DFT results

According to HSE06 hybrid DFT, Si on Hf's site next to Ti on Hf's site in HfO2 (Pca21) (remark: Si_Hf–Ti_Hf(-4) may not be converged) has a total magnetic moment in charge state -4 of 2 μB. At the r2SCAN meta-GGA level, one carbon and one sulfur atom with their lattice sites swapped in Y4CS (P2/m, no. 10) (charge: 0) shows a formation energy of a pair of neighbouring anti-site defects of 0.29 eV. According to r2SCAN meta-GGA, the (001) surface of Sc5AsS4 (Immm) (ending in half a plane of ScS over ScS, ScS and ScAs) has a WF of 2.6 eV. According to HSE06 hybrid DFT, the (0001) surface plane of BiSiTe3 (P-31m, no. 162) (terminated by 3 Te, with Si beneath, from the bulk band edges) has an ionization energy of 5.2 eV. At the r2SCAN meta-GGA level, Al on Zr's site next to Ta on Hf's site in HfZrO4 (Pc) (an ordered alloy) (remark: some electrons of Al_Zr–Ta_Hf(-5) may be the host's own; Al_Zr–Ta_Hf(-5) may not be converged; some electrons of Ta_Hf(-4) may be the host's own) shows a binding energy of the complex (positive = bound) for (Al_{Zr}-Ta_{Hf})^{-5} from Al_{Zr}^{-1} + Ta_{Hf}^{-4} of -0.23 eV. According to r²SCAN+rVV10, the (0001) surface plane of tin sesquioxide (R-3, no. 148) (Sn-terminated, with 3 O beneath) has an outward relaxation of surface Sn atoms relative to the slab center of 0.01 Å. At the r²SCAN+rVV10 level, the (100) surface plane of ordered ZrSe0.5S1.5 (C2/m, no. 12) (Se-terminated, with 3 S beneath) shows a work of cleavage of 17.0 meV/Å^2 and a mean tensile surface stress (τ11 + τ22)/2 of 0.0 N/m. At the r²SCAN+rVV10 level, one copper and one gallium atom with their lattice sites swapped in chalcopyrite copper gallium telluride (I-42d, no. 122) (charge: 0) shows a formation energy of a pair of neighbouring anti-site defects of 0.82 eV. At the r2SCAN meta-GGA level, the (100) surface plane of intermetallic Ni2Pt (C2/m, no. 12) (terminated by a half-occupied layer of Ni, with NiPt beneath) shows a mean tensile surface stress (τ11 + τ22)/2 of 1.9 N/m. At the r2SCAN meta-GGA level, the (01-12) surface plane of intermetallic LaMg2Al9 (R-3m, no. 166) (terminated by 3 Al, with Mg beneath) shows a WF of 4.0 eV. According to HSE06 hybrid DFT, P_{C} in o-MgB12C2 has a trap level Et − Ev (+1/0) of 2.89 eV and a trap depth Ec − Et (+1/0) of 0.05 eV. According to HSE06 hybrid DFT, the (110) surface of Cu2GaAlSe2S2 (C2) (ending in Cu over S, Cu, Se and Al, from the bulk band edges) has an ionization energy of 5.8 eV. According to r²SCAN+rVV10 with HSE06 band edges, Se_{i} in ordered Mg0.8Zn0.2Se (R3m, no. 160) (remark: further charges may be stable) has a number of unpaired electrons in the +2 charge state of 0.00, a number of unpaired electrons in the 0 charge state of 0.00, a number of unpaired electrons in the -1 charge state of 1 and a number of unpaired electrons in the -2 charge state of 0.00. At the r²SCAN with HSE06 band edges level, Cl on O's site in Mg2Mo3O8 (P63mc) (site 2a at 0 0 0.05) shows a zero-phonon line for hole capture in charge state 0 of 2.03 eV, a lattice relaxation energy for hole capture by the 0 charge state of 0.51 eV, a mean phonon energy ħω for hole capture at q = 0 of 75 meV, a Huang–Rhys factor S (lower bound, hole capture, q = 0) of 6.8, a crossing-point barrier for nonradiative multiphonon hole capture by the center in charge state 0 of 1.14 eV and a luminescence band maximum for radiative capture of a hole by the defect with charge 0 of 1.52 eV. At the r²SCAN+rVV10 level, the (131) surface plane of scandium(III) telluride (C2/m, no. 12) (Sc2Te3-terminated, with Sc2Te3 beneath) shows a mean tensile surface stress (τ11 + τ22)/2 of 0.7 N/m. At the r2SCAN meta-GGA level, the (001) surface plane of intermetallic Sc3Zn5 (I4/mmm, no. 139) (ScZn-terminated, with 2 Zn beneath) shows a WF of 3.3 eV.